{"formula": "potassium calcium trichloride (KCaCl3)", "sg": "R3c, #161", "xc": "r2SCAN", "electronic permittivity by r2SCAN": 2.51}
{"formula": "cobalt(IV) fluoride (CoF4)", "sg": "P21/c, #14", "xc": "r²SCAN+U", "volume [Å³/atom]": 12.2}
{"formula": "La2BrCl2", "sg": "C2/m, #12", "xc": "HSEsol", "volume [Å³/atom]": 31.1}
{"formula": "GdMgPt", "sg": "P-62m, #189", "xc": "PBE", "density [g/cm³]": 9.50, "energy above competing phases [meV/atom]": -80, "cohesive energy [eV/atom]": 4.51, "states at Fermi level [per eV per atom]": 0.96}
{"formula": "C14 WBe2", "sg": "P63/mmc, #194", "case": "non-spin-polarized", "xc": "r2SCAN", "shear modulus [GPa]": 185, "Young's modulus [GPa]": 438}
{"formula": "Ba4Bi2O", "sg": "I4/mmm", "xc": "PBE", "volume [Å³/atom]": 38.0}
{"formula": "Mg2SiS4", "sg": "I-4, #82", "xc": "r2SCAN", "density [g/cm³]": 2.18, "energy above competing phases [meV/atom]": 94, "cohesive energy [eV/atom]": 4.08}
{"formula": "BaPb2TeO6", "sg": "R-3, #148", "xc": "r²SCANh", "computed least direct gap [eV]": 4.41, "density [g/cm³]": 7.77, "energy above competing phases [meV/atom]": 40}
{"formula": "Cs3Fe2Cl7F2", "sg": "Cm, #8", "xc": "r²SCAN+U+rVV10", "largest atomic moment [μB]": 3.96, "magnetisation [T]": 0.00, "lead of parallel spins over the best other order [meV per magnetic atom]": -15}
{"formula": "LiCuFeF6", "sg": "Pc, #7", "xc": "r2SCAN", "volume [Å³/atom]": 10.9}
{"formula": "In(OH)2F·H2O", "sg": "P-1, #2", "xc": "r²SCAN+rVV10", "formation energy [eV/atom]": -1.48}
{"formula": "EuPd3B", "sg": "Pm-3m, #221", "xc": "r2SCAN", "magnetic moment [μB/atom]": 0.00}
{"formula": "BaSnS3", "sg": "Pnma, #62", "xc": "HSE06", "computed band gap [eV]": 1.69}
{"formula": "ThMn2AlGe", "sg": "P4/nmm, #129", "xc": "r2SCAN", "volume [Å³/atom]": 19.3}
{"formula": "TlInF4", "sg": "Cmcm, #63", "xc": "HSE06", "magnetic moment [μB/atom]": 0.00}
{"formula": "Ba2MgF6", "sg": "P-3m1, #164", "xc": "an optimally tuned hybrid with spin-orbit coupling", "computed band gap [eV]": 12.30}
{"formula": "ScPd2Pb", "sg": "Fm-3m", "xc": "PBE", "magnetic moment [μB/atom]": 0.00}
{"formula": "lithium molybdate(IV) (Li2MoO3)", "sg": "C2/m, #12", "xc": "r²SCAN+U", "magnetic moment [μB/atom]": 0.00}
{"formula": "CeVB4", "sg": "P6/mmm, #191", "xc": "r2SCAN", "density [g/cm³]": 6.59, "energy above competing phases [meV/atom]": 33, "cohesive energy [eV/atom]": 6.26, "states at Fermi level [per eV per atom]": 0.57}
{"formula": "NaV2F6", "sg": "C2/m, #12", "xc": "r²SCAN+rVV10", "formation energy [eV/atom]": -3.19}
{"formula": "YNi9Si4", "sg": "I4/mcm, #140", "xc": "r2SCAN", "magnetic moment [μB/atom]": 0.00}
{"formula": "NiRhO(PO4)", "sg": "C2/c", "xc": "r²SCAN+U", "volume [Å³/atom]": 11.0}
{"formula": "CdCl2-type nickel(IV) oxide", "xc": "Slack's formula on r²SCAN+U's elastic constants", "lattice thermal conductivity at 300 K by Slack's formula [W/(m K)]": 2.7}
{"formula": "dizirconium silicide (Zr2Si)", "sg": "Pnma, #62", "xc": "r2SCAN", "formation energy [eV/atom]": -0.70, "lab value": "Zr2Si (CuAl2 type, I4/mcm): formation enthalpy -50 kcal/mol (298 K)"}